Task: estimate the PBEsol result for MgCd5S6 in P3m1, no. 156.
Answer: theoretical minimum direct band gap 1.280 eV

Q: What does GFN1-xTB (tight binding) give for Ga2Al2SbPAs2 in Ama2, no. 40?
A: The bulk modulus B is 64 GPa.

Task: estimate the r2SCAN result for Li2TaNbO6 in Fm-3m, no. 225.
Answer: length of lattice vector a 7.865 Å, mass per unit volume 5.238 g/cm³ and avg. NN distance r_NN 2.128 Å

Q: What does PBE give for Hf3SnO8 in P-43m, no. 215 (under an applied pressure of 5 GPa)?
A: The theoretical band gap E_g is 4.3 eV.

Task: estimate the PBEsol result for Mg2SnGeO6 in Cm (-1.5% biaxial strain in the (100) plane).
Answer: strain energy 3.603 meV per atom and average in-plane stress (tensile positive) -3.069 GPa

Q: What does PBE give for KFe2As2 in I4/mmm?
A: The magnetization M is 0.3 μ_B/atom.

Task: estimate the PBEsol result for LuVO3 in Pm-3m, no. 221.
Answer: N(E) within ~0.2 eV of E_F 0.519 states/eV per atom

Q: What does PBEsol give for cubic BaTiO3 in Pm-3m, no. 221 (under biaxial strain of -4.5% in the (110) plane)?
A: The theoretical band gap E_g is 1.6 eV.
Experimentally, unstrained BaTiO3 (Pm-3m) has a band gap of 3.41 eV (thermal gap from high-temperature equilibrium conductivity (above 600 C), conductivity minimum vs PO2).

Q: What does PBEsol give for NiPt in Pm-3m, no. 221 (under an applied pressure of 1.5 GPa)?
A: The length of lattice vector a is 2.938 Å, the mass per unit volume is 16.62 g/cm³, the avg. NN distance r_NN is 2.544 Å and the ⟨d⟩ from the Pt site to its 8 NNs is 2.544 Å.

Q: What does PBEsol give for YScV2Si4S4 in I4mm, no. 107?
A: The V/N is 16 Å³/atom.

Task: estimate the LDA result for BiAlO2Te in I4mm, no. 107.
Answer: V/N 17 Å³/atom

Task: estimate the LDA result for Ag2Cu3Se4 in P-43m, no. 215 ((001) in-plane biaxial strain of +1.6%, no out-of-plane cell relaxation).
Answer: theoretical band gap E_g 0.0 eV

Task: estimate the PBE result for TaGe in P63/mmc, no. 194 (at 4 GPa, starting from the wurtzite structure).
Answer: N(E) within ~0.2 eV of E_F 0.805 states/eV per atom, ⟨v_F⟩ 4.112 10⁵ m/s and H − H_ZB -695.1 meV per atom

Q: What does revTPSS give for Ba2ZrTiO6 in P4/mmm, no. 123 (under biaxial strain of +3% in the (100) plane)?
A: The theoretical minimum direct band gap is 2.095 eV.

Task: estimate the PBE+D3(BJ) result for BiSb in P63mc, no. 186.
Answer: N(E) within ~0.2 eV of E_F 0.313 states/eV per atom, ⟨v_F⟩ 2.972 10⁵ m/s and structural energy difference relative to the R3m form 218.3 meV per atom

Task: estimate the PBE result for TaNb4N5 in R-3m.
Answer: N(E) within ~0.2 eV of E_F 0.458 states/eV per atom

Task: estimate the PBEsol result for defect chalcopyrite HgGa2Se4 in I-4 (+1.5% uniaxial strain along [001]).
Answer: V/N 25 Å³/atom

Task: estimate the PBEsol result for Sr4RuIrO8 in C2/m, no. 12 (under biaxial strain of -3% in the (010) plane).
Answer: V/N 13 Å³/atom

Task: estimate the SevenNet-l3i5 (machine-learned potential) result for Cs2HfPAs in Immm (remark: doubtful: it relaxed to a cell whose proportions differ from the given one's by over 8%).
Answer: V/N 45 Å³/atom

Task: estimate the PBE result for HfTaC2 in R-3m, no. 166.
Answer: mass per unit volume 13.48 g/cm³, avg. NN distance r_NN 2.264 Å, length of lattice vector a 3.217 Å, length of lattice vector c 15.82 Å and ⟨d⟩ from the Ta site to its 6 NNs 2.250 Å
In experiments on Ta0.5Hf0.5C (alloy, rock salt, Fm-3m), the density is 13.6 g/cm³ (X-ray diffraction).

Q: What does PBE give for MnFeNi in P3m1?
A: The E_f is 0.1 eV atom⁻¹.

Task: estimate the PBEsol result for NiAs-type NiBi in P63/mmc, no. 194 ((11-20) in-plane biaxial strain of +1.6%, no out-of-plane cell relaxation).
Answer: theoretical band gap E_g 0.0 eV
When unstrained NiBi (B8_1, P63/mmc) is measured, the band gap is 0 eV (a metal, no gap).

Q: What does HSE06@PBE give for GaAl2As2P in Cm (+1.2% uniaxial strain along [100])?
A: The theoretical minimum direct band gap is 2.245 eV.

Q: What does RPBE give for cristobalite-type BPO4 in I-4 (-1.5% uniaxial strain along [110]) (remark: doubtful)?
A: The orientationally averaged effective hole mass (harmonic average) is 3.796 m0.

Task: estimate the MACE-MPA-0 (machine-learned potential) result for Zr6HfGeO16 in C2, no. 5.
Answer: lowest optical-branch frequency at the BZ center (negative for an imaginary mode) 63.18 1/cm

Q: What does AM05 give for ordered PbSe0.6Te0.4 in C2/m, no. 12 ((001) in-plane biaxial strain of +1%, no out-of-plane cell relaxation)?
A: The theoretical minimum direct band gap is 0.566 eV.

Q: What does PET-OMat-S (machine-learned potential) give for Rb2GeSnIBr5 in Pmmm, no. 47 (remark: without LO-TO splitting)?
A: The highest Γ-point phonon frequency is 147 1/cm.

Task: estimate the PBE result for CdCo2O3 in C2/m, no. 12 (under biaxial strain of +2% in the (001) plane).
Answer: length of lattice vector a 5.656 Å, lattice constant b 3.198 Å, length of lattice vector c 7.226 Å, mass per unit volume 7.072 g/cm³, avg. NN distance r_NN 2.131 Å and smallest first-neighbour distance of cadmium 2.372 Å

Q: What does LDA give for a sheet of CrMoO6 (+1% biaxial strain in its plane)?
A: The effective mass of electrons is 0.90 m0.

Task: estimate the LDA result for TiMo3Fe8 in P3m1, no. 156 (-1% [0001] uniaxial strain).
Answer: V/N 11 Å³/atom

Q: What does LDA (VWN) give for LiY2Al in Fm-3m, no. 225?
A: The theoretical band gap E_g is 0.0 eV.

Q: What does optB88-vdW give for ordered Ge1.5Si1.5N4 in P-6, no. 174 (under biaxial strain of +1.5% in the (0001) plane) (remark: doubtful)?
A: The orientationally averaged effective hole mass (harmonic average) is 2.934 m0.